compound & system & method & remark & result \\
\hline
pristine Mo(110) & C atom (bonded to O and W, and to 3 Mo of the surface; C-O 1.26 Å, C-W 2.23 Å, C-surface Mo 2.08 to 2.60 Å) of intact adsorbed W(CO)6, at a coverage of 0.89/nm² & RPBE ΔSCF on r²SCAN+rVV10 geometries & its lab check passed, but had no case like this; partly dissociated, with a bond stretched by over 18% & core-level C 1s binding energy (from the Fermi level, calibrated to one measured line) 284.91 eV \\
bare Co(0001) & C atom (in C2H6Si; bonded to 3 H and Si; one of 2 alike) of reacted SiMe3Cl (split into C2H6Si (on Co), CH3 (on Co) and Cl (on Co)), coverage 1.19 per nm² & r²SCAN ΔSCF on r²SCAN+rVV10 geometries & its lab check passed, but had no case like this; other products may be lower & core-level C 1s binding energy (from the Fermi level, calibrated to one measured line) 283.73 eV \\
pristine Ru(0001) & C atom (bonded to 3 H and N; one of 3 alike) of intact adsorbed NMe3, at a coverage of 0.99/nm² & RPBE ΔSCF on r²SCAN+rVV10 geometries & its lab check passed, but had no case like this & core-level C 1s binding energy (from the Fermi level, calibrated to one measured line) 285.49 eV \\
hydroxyl-covered monoclinic HfO2(-111) with OH densities of 2.3 nm⁻² (terminal) and 2.3 nm⁻² (bridging) & C atom (bonded to H and 2 O) of intact adsorbed HCOOH, at a coverage of 0.76/nm² & PBEsol ΔSCF on r²SCAN+rVV10 geometries & its lab check passed, but had no case like this; at best metastable, as a reacted form is lower; less sure, as electrons probably drifted into a level that the hole pulls down & core-level C 1s binding energy (from the vacuum level of the adsorbate-free surface, calibrated to one measured line) 294.16 eV \\